Simulation summary

compound	case	method	remark	result
CCHC adsorbed on the Ru(0001) surface	-	optB88-vdW//rev-vdW-DF2	the same calculation in rev-vdW-DF2 missed its lab check	formation energy (against CH4(g) and H2(g)) 3.42 eV
interstitial N₂ in low-density a-InGaZnO₄ (5.53 g/cm³)	cavity-adjacent position occupied in the 0 charge state by molecular N₂, both N atoms uncoordinated by metal, εF at the CBM, chemical potential taken from N₂ gas	HSE06	a learned potential made the glass; not checked against measurements; without dispersion; one site in one model	formation energy (charge 0) 0.12 eV
Mo(CO)₂ on Mo(110) with 11.4 preadsorbed O atoms per nm²	periodic surface cell of 1.75 square nanometres	rev-vdW-DF2	this method missed its lab check on clean surfaces; the layer has a lower arrangement that the search missed	formation energy (against Mo(s), CH4(g), H2O(g) and H2(g)) 3.97 eV
Ir(CH₂CHCH₂)(CO)₂ adsorbed on the Ir(111) surface	-	optB88-vdW//rev-vdW-DF2	the same calculation in rev-vdW-DF2 missed its lab check	formation energy (against Ir(s), CH4(g), H2O(g) and H2(g)) 4.29 eV
SiOC(CF₃)(CHC(CF₃)(O)) surface species on Rh(111)	-	optB88-vdW//rev-vdW-DF2	the same calculation in rev-vdW-DF2 missed its lab check	formation energy (against H2O(g), CH4(g), SiH4(g), HF(g) and H2(g)) 6.30 eV
atomic H adsorbed on Si-terminated tetragonal MoSi2(112) precovered with 4.0 N(CH3)2 per nm²	periodic surface cell of 1.24 square nanometres	optB88-vdW//rev-vdW-DF2	the same calculation in rev-vdW-DF2 missed its lab check on clean surfaces	formation energy (against H2(g)) -0.38 eV; change in adsorption energy from the clean surface (positive if weaker) 0.16 eV
Al[N(CH₃)₂]3Br adsorbate on the Al-terminated Al₃Ta(110) slab	-	RPBE//rev-vdW-DF2	the same calculation in rev-vdW-DF2 missed its lab check	formation energy (against Al(s), HBr(g), CH4(g), NH3(g) and H2(g)) 4.52 eV
O at an interstitial site in amorphous Ga-Zn oxide (Ga:Zn = 1:2 at. ratio)	site relaxing to a peroxide at q = 0, first O: d(O–Ga) = 1.95 Å, d(O–Zn) = 2.07, 2.25 Å, second O: d(O–Zn) = 2.07, 2.09 Å, EF = E_CBM, μ_O = ½E(O₂)	r²SCAN	a learned potential made the glass; not checked against measurements, and a related check on crystals missed; one site in one model	formation energy (charge 0) 0.60 eV; formation energy (charge -2) -1.86 eV
interstitial H near the interface of amorphous Al2O3 on amorphous In3GaZn2O8	5.3 Å into the amorphous In3GaZn2O8 from interface 1, bonded to 1 O at charge +1, bonded to 1 In + 1 Zn at charge -1, Fermi level at the VBM of amorphous In3GaZn2O8, against H2 molecules	HISS	one site in one model; not checked against measurements	formation energy (charge +1) -4.12 eV; formation energy (charge -1) 4.07 eV
CH₃NC(CH₃)NCHO adsorbed on the Cu(111) surface	-	RPBE//rev-vdW-DF2	the same calculation in rev-vdW-DF2 missed its lab check	formation energy (against CH4(g), NH3(g), H2O(g) and H2(g)) 6.55 eV
H/C54-TiSi₂(111) (Si-terminated, 15.4 preadsorbed Si/nm²)	periodic surface cell of 1.82 square nanometres	rev-vdW-DF2	this method missed its lab check on clean surfaces; the surface itself rearranges; the layer rearranges into a lower form than its reference; the layer is metastable	formation energy (against H2(g)) -0.45 eV
Ti(CH3)(NH3)Cp2 adsorbed on N/Ti-terminated TiN(100)	-	rev-vdW-DF2	this method missed its lab check	formation energy (against Ti(s), CH4(g), NH3(g) and H2(g)) 9.63 eV
Al(N(CH3)2)(iPr-amd) adsorbed on Al-terminated θ-CuAl2(001)	iPr-amd: N,N'-diisopropylacetamidinate	rev-vdW-DF2	this method missed its lab check	formation energy (against Al(s), CH4(g), NH3(g) and H2(g)) 5.57 eV